Simulation summary

When TaMoCN (space group P3m1) is calculated with DFT-PBEsol, the phonon-limited in-plane resistivity ρab at room temperature is 23.92 μΩ·cm, the 300 K lattice-scattering resistivity along c is 25.73 μΩ·cm, the total EPC strength λ is 0.284 and the electron mean free path (EMFP) at room temperature is 10.08 nm.

When cubic gallium phosphide is calculated with DFT-PBE, the theoretical band gap is 1.59 eV. When it is measured, the band gap is 2.26 eV (zinc blende, indirect).

When TaAl (space group P4/mmm) is calculated with DFT-PBEsol, the density of states within about 0.2 eV of the Fermi energy is 0.344 states/eV per atom, the average vF is 5.453 10⁵ m/s, the c11 is 367.6 GPa, the c12 is 36.98 GPa, the c13 is 115.8 GPa and the c33 is 236.6 GPa.

We ran DFT-r2SCAN on ordered Ge₀.₂₅Si₀.₇₅ (space group P-4m2) ((001)-plane biaxial strain: -0.8%) and found that its cell volume per atom is 20.5 Å³/atom.